DFT results

Compound & Space group & Theory & Heat of formation [eV atom⁻¹] & measured \\
\hline
Bi8S20Se6W7 & P3 & r²SCAN+rVV10 & -0.65 & - \\
Sc2PbC & P63/mmc & r2SCAN meta-GGA & -0.75 & - \\
CsLa2O6Pa & P-3m1 & HSE06 hybrid DFT & -3.35 & - \\
Li4Sn & I4/m & r²SCAN+rVV10 & -0.38 & - \\
AgCTi2 & Cmcm & r2SCAN meta-GGA & -0.54 & - \\
BHfIn & P-3m1 & r2SCAN meta-GGA & -0.58 & - \\
CoZn3Ga & R-3m & r2SCAN meta-GGA & -0.05 & - \\
AlN3SnSr & Pmc21 & HSE06 hybrid DFT & -0.69 & - \\
FeIr2Zn2 & I4/mmm & r2SCAN meta-GGA & -0.23 & - \\
high-temperature clinoenstatite (MgSiO3) & C2/c & r2SCAN meta-GGA & -3.06 & MgSiO3 (phase not stated): formation enthalpy = -1548 kJ/mol (298 K) \\
CdSe5Sn4 & P3m1 & r²SCAN+rVV10 & -0.47 & - \\
Al3GeTe2 & P3m1 & r2SCAN meta-GGA & -0.22 & - \\